First-principles data

- C4H6Mn2O6 (space group P21/c), (010) surface, ending in O (out of H2O) over 2 H (out of H2O), O, C, Mn, C, HO, HO, C, Mn, C, O, H2O, H2O and O: r²SCAN+U+rVV10 surface energy 0.47 J m-2
- BaCo₂(AsO₄)₂ (BCAO) (space group R-3), paired As-on-Co and Co-on-As antisites, charge: 0: r²SCAN+U ΔE for site exchange of a nearby atom pair 4.81 eV
- CaV₂O₆ (calcium metavanadate) (space group C2/m), substitutional F on the O site (F_O), site 4i at 0.09 0 0.73, in the growth that favours it most: r²SCAN with HSE06 band edges (remark: further charges may be stable) formation energy with the Fermi level at midgap 0.12 eV
- BiAlS₃(10-2) surface (space group P2₁/c), outermost layer S, subsurface Bi: r²SCAN+rVV10 outward shift δz of outer S atoms with respect to mid-slab 0.06 Å
- La₂Cu₀.₅Pd₀.₅O₄ (space group I4/mmm), random-alloy phase: r2SCAN mean atomic volume 14.7 A^3/atom
- α-alumina, Zn-Mg pair (Zn_Al–Mg_Al): HSE06 magnetic moment (q = +1) 3 μ_B, magnetic moment (q = 0) 2 μ_B, magnetic moment (q = -1) 1 μ_B, magnetic moment (q = -2) 0 μ_B
- Cu₂CdGeTe₂Se₂ (space group Fmm2), substitutional Sb on the Ge site (Sb_Ge), in the growth that favours it most: r²SCAN+rVV10 with HSE06 band edges formation energy with the Fermi level at midgap 0.99 eV
- Ag₃VSe₂S₂(110) surface (space group Cmm2), outermost layer half a layer of Ag, subsurface Se, from the bulk band edges: r²SCAN+rVV10 E_vac − E_CBM 3.55 eV